HSE06 gives the trigonal Ti6Al2O (0001) surface (P-3m1) (9.3-Å-thick slab) a calculated band gap of 0.0 eV. GGA-PBEsol gives tetragonal Cs2PdH4 (I4/mmm) a calculated band gap of 2.5 eV. HSEsol gives tetragonal Ta4CoP (P4/mcc) a calculated band gap of 0.0 eV. Experimentally, Pd2Bi (B8_1, P63/mmc) has a band gap of 0 eV (a metal, no gap). HSE03 gives orthorhombic Pd2Bi (Cmc21) a calculated band gap of 0.0 eV.